When FePd2 (space group Pnma, #62) is calculated with PBEsol+DMFT, the largest lasting magnetic moment of any d shell in the paramagnetic regime is 2.902 μB and the maximum equal-time d-shell moment is 3.022 μB.